Simulation summary

At the PET-MAD-S 1.6+D3(BJ) (machine-learned potential) level, diindium tritelluride (Cmc21, no. 36) (+1% biaxial strain in the (001) plane, other dimensions held) shows a ΔE vs. the undeformed cell of 1.252 meV atom⁻¹ and a half-trace of the in-plane stress tensor (compression negative) of 0.570 GPa.
According to hybrid DFT (HSE06), In4SbAs3Sn4S4 (R3m) has a calculated bandgap energy of 0.00 eV.
According to DFT (r2SCAN), TaNb2VN4 (Pmm2) (+3% biaxial strain in the (001) plane) has a distance from V to its farthest first-shell neighbor of 2.209 angstrom and an ε_zz (z normal to the (001) plane) of -1.508 %.
According to DFT-PBEsol, Ag8In2SnPbSb4 (Cmmm, no. 65) has a min. optical phonon freq. at Γ (imag. as negative) of -36.56 cm-1.
According to r2SCAN+SOC, PdAu4 (Immm, no. 71) (remark: doubtful: it includes the strain energy of another functional's geometry) has a formation energy per atom of -0.07 eV per atom.
According to DFT-PBEsol, NbSi5C6 (P-4m2, no. 115) has a bulk modulus B of 214 GPa.
At the mBJ level, zincblende beryllium sulphide (F-43m, no. 216) (+0.75% biaxial strain in the (111) plane) shows a calculated smallest direct gap of 6.715 eV.
At the r2SCAN+SOC level, Pt8Cu (I4/mmm, no. 139) shows a calculated bandgap energy of 0.00 eV.
According to DFT-PBEsol, Cs2FeF5 (P4/mmm, no. 123) has a net magnetic moment μ of 0.00 μB/atom.
According to GLLB-SC, Mg2CdHgTe4 (I-4) (+3% biaxial strain in the (001) plane) has a m_e* of 0.16 m0.
At the DFT-PBEsol level, TaNbCo3Cu (R3m, no. 160) shows a mean density of states in a window of roughly ±0.2 eV centred on E_F of 1.197 states/eV per atom.
At the WC level, rhombohedral LaGaO3 (R-3c) shows a m_e* of 0.53 m0.
According to DFT (r2SCAN), Sr2Zn3GaSn4 (P-4m2) has a crystal density of 6.118 g/cc, an avg. NN distance r_NN of 2.877 angstrom, a unit-cell parameter a of 4.732 angstrom, a lattice parameter c of 11.10 angstrom and an avg. 1NN shell distance (Zn site) of 2.763 angstrom.
At the PBEsol+SOC level, HfTiNbSn (P4mm, no. 99) (+0.8% biaxial strain in the (001) plane) shows an atomic volume of 19.1 A^3/atom.
At the WC level, MnFePdNi9 (P4mm, no. 99) (remark: doubtful: it includes the strain energy of another functional's geometry) shows a formation energy per atom of -0.05 eV per atom.
According to r2SCAN+rVV10, Sc2TiVO6 (R3, no. 146) (remark: not the ground state) has a largest on-site spin moment of 2.078 μB.
At the DFT (r2SCAN) level, NbNi2 (I4/mmm) shows a formation energy per atom of -0.23 eV per atom.
At the hybrid DFT (HSE06) level, Cr2Ga2SeS5 (Cm) (spins ferromagnetic) shows a largest on-site spin moment of 3.097 μB.
According to DFT-PBEsol, CdZn5Te6 (P3m1, no. 156) has an atomic volume of 28.9 A^3/atom.
At the hybrid DFT (HSE06) level, MnHfSb2 (P-3m1, no. 164) shows a calculated bandgap energy of 0.00 eV.
At the LAK level, SnHfS3Te (P3m1, no. 156) (on the lattice of SnPtS3Te) shows a mean density of states in a window of roughly ±0.2 eV centred on E_F of 0.226 states/eV per atom.
At the DFT-PBEsol level, Pd5Pt (P-62m, no. 189) (on the lattice of Pd5Ni) shows a mean density of states in a window of roughly ±0.2 eV centred on E_F of 2.174 states/eV per atom, a G_Hill of 56.85 GPa, a Young's modulus E in the Hill approximation of 159.4 GPa, a second-order elastic constant C11 of 351.3 GPa, a second-order elastic constant C12 of 247.5 GPa and a second-order elastic constant C13 of 212.5 GPa.
At the PET-OMAD-S (machine-learned potential) level, ordered Hf0.5Zr0.5Mo2O8 (C2/m, no. 12) shows an atomic volume of 16.4 A^3/atom.
At the RS-DDH level, SeOH2 (Pca21, no. 29) (at 4.5 GPa) shows a calculated bandgap energy of 3.38 eV.